First-principles data

formula; symmetry; method; result
BaYIO6; P312; r²SCAN shifted to the HSE06 gap; "onset of direct absorption at 1 per μm 5.02 eV; theoretical onset above band gap 0.84 eV; onset of direct absorption at 10 per μm 5.40 eV; direct absorption at 589 nm 0.00 per μm; efficiency of an ideal solar cell 0.5 μm thick by direct absorption 0.0 %"
Li2CaPuS4; I-4m2; DFT (r2SCAN); distance to the next valence band of its spin 0.00 eV
Mg2Rh3Te; P-3m1; DFT (r2SCAN); "mean Bader charge (Mg) 1.60 e; mean Bader charge (Rh) -1.09 e; mean Bader charge (Te) 0.07 e"
Sc3PdPt2; P4/mmm; DFT (r2SCAN); "absorption of a small sphere in water (400 to 700 nm) 33 μm²/μm³; absorption of a small sphere in water (700 to 1350 nm) 5.5 μm²/μm³"
C12H8P8; P-1; r²SCAN+rVV10 shifted to the HSE06 gap; "refractive index at 589 nm (at 35° from c) 2.26; refractive index at 589 nm (at 40° from b) 2.38; refractive index at 589 nm (at 53° from a) 2.49"
Ti2Sb; P4/nmm; DFT (r2SCAN); "plasma frequency 2.75 eV; rms Fermi velocity 2.75 ×10⁵ m/s; resistivity times mean free path 19.5 ×10⁻¹⁶ Ω m²; lowest plasma frequency 0.79 eV; highest plasma frequency 3.32 eV; resistivity times mean free path along best axis 13.5 ×10⁻¹⁶ Ω m²"
Bi2Nb3S6; P63/mcm; DFT (r2SCAN); "quadrupole coupling size (Nb) 40.2 MHz; highest NQR line (Nb) 6.66 MHz"
rutile FeF2; -; r²SCAN+U; "field gradient Vzz (Fe) 16.4 ×10²¹ V/m²; field gradient's asymmetry (Fe) 0.28; field gradient Vzz (F) -6.01 ×10²¹ V/m²; field gradient's asymmetry (F) 0.51"
Rb2MoO2S2; C2/c; r²SCAN+rVV10; "electron mass (along c) 0.83 m_e; electron mass (along b) 1.3 m_e"
CsHgBr3; Pm-3m; r²SCAN+rVV10; "shear modulus 11.7 GPa; Young's modulus 31.1 GPa; Poisson ratio 0.33; density 5.57 g/cm³; hydrostatic bulk modulus 31.0 GPa; universal anisotropy index 0.14"
Ta5Si3N; P63/mcm; DFT (r2SCAN); "width of hyperbolic range 0.00 eV; mean interband ε2 from 800 to 2500 nm 47"
MgSi(BO3)2; R-3; r²SCAN shifted to the HSE06 gap; "onset of direct absorption at 1 per μm 8.16 eV; theoretical onset above band gap 0.37 eV; onset of direct absorption at 10 per μm 9.12 eV; direct absorption at 589 nm 0.00 per μm; efficiency of an ideal solar cell 0.5 μm thick by direct absorption 0.0 %"